DFT results

r²SCAN+D3(BJ)-ATM run on BaSr3Ag4Se6 (Cm) finished: harmonic average of the effective mass of holes over crystal directions = 0.449 m₀
r²SCAN+D3(BJ) run on VBrCl (P3m1) (remark: not the ground state; doubtful) finished: harmonic average of the effective mass of holes over crystal directions = 3.949 m₀
r²SCAN run on NaIrS2 (R-3m, no. 166) finished: harmonic average of the effective mass of holes over crystal directions = 0.946 m₀
rev-vdW-DF2 run on BaGaAlS4 (P4/nbm, no. 125) finished: harmonic average of the effective mass of holes over crystal directions = 0.729 m₀
EV93 run on Ba3GeSe5 (I4/mcm, no. 140) finished: harmonic average of the effective mass of holes over crystal directions = 0.648 m₀
GGA-PBEsol run on Cd4ZnSe2Te3 (R3m) (remark: doubtful: the gap is so narrow that the bands may be inverted) finished: harmonic average of the effective mass of holes over crystal directions = 0.130 m₀
SCAN run on Li2AgIrCl6 (P-3m1, no. 164) finished: harmonic average of the effective mass of holes over crystal directions = 2.196 m₀
r²SCAN+rVV10+SOC run on MgHg3S4 (C2/m) finished: harmonic average of the effective mass of holes over crystal directions = 0.441 m₀
r²SCAN run on GaIn2B2N5 (Cm, no. 8) (remark: doubtful) finished: harmonic average of the effective mass of holes over crystal directions = 0.378 m₀
r²SCAN run on Al2InBNP3 (Cm) (remark: doubtful: the gap is so narrow that the bands may be inverted) finished: harmonic average of the effective mass of holes over crystal directions = 0.224 m₀
vdW-DF3-opt1 run on PbNbNO2 (I4cm) finished: harmonic average of the effective mass of holes over crystal directions = 0.354 m₀
r²SCAN run on HgZn5S5Se (P3m1, no. 156) finished: harmonic average of the effective mass of holes over crystal directions = 0.470 m₀
r²SCAN run on Ca3PIBr2 (P4/mmm, no. 123) finished: harmonic average of the effective mass of holes over crystal directions = 0.428 m₀
GGA-PBEsol run on RbKAgP (P21/m, no. 11) (remark: doubtful: two programs disagree under PBEsol) finished: harmonic average of the effective mass of holes over crystal directions = 1.954 m₀
AK13 run on Zn5S2Se2Te (R3m, no. 160) finished: harmonic average of the effective mass of holes over crystal directions = 0.413 m₀
DFT-LDA run on GaAl4P5 (I-4, no. 82) finished: harmonic average of the effective mass of holes over crystal directions = 0.313 m₀
r²SCAN run on Pb6SSe3Te2 (C2/m) (remark: doubtful) finished: harmonic average of the effective mass of holes over crystal directions = 0.146 m₀
r²SCAN run on Ca5Mg3Si4 (P-43m, no. 215) (remark: doubtful) finished: harmonic average of the effective mass of holes over crystal directions = 2.955 m₀
GGA-PBEsol run on KSbTe2 (R3m, no. 160) finished: harmonic average of the effective mass of holes over crystal directions = 0.786 m₀, VRH shear modulus G = 15.16 GPa, Young's modulus (Voigt–Reuss–Hill average) = 38.63 GPa, C11 = 49.04 GPa, C12 = 18.83 GPa
GGA-PBEsol run on CaFeOTe (P21/m, no. 11) finished: harmonic average of the effective mass of holes over crystal directions = 1.853 m₀, VRH shear modulus G = 29.33 GPa, Young's modulus (Voigt–Reuss–Hill average) = 74.96 GPa, highest zone-center phonon frequency of the computed cell = 532.1 cm⁻¹, Poisson's ratio (Voigt–Reuss–Hill average) = 0.278, polycrystalline longitudinal sound velocity = 4.304 km s⁻¹
rVV10 run on Rb2PbSe2O8 (R-3m, no. 166) finished: harmonic average of the effective mass of holes over crystal directions = 2.833 m₀
r²SCAN run on RbZnGaBr6 (P312) (remark: doubtful) finished: harmonic average of the effective mass of holes over crystal directions = 1.424 m₀
r²SCAN run on MgGeF4 (Amm2, no. 38) finished: harmonic average of the effective mass of holes over crystal directions = 2.189 m₀
SCAN run on AgAlSiSe4 (I-4, no. 82) finished: harmonic average of the effective mass of holes over crystal directions = 1.135 m₀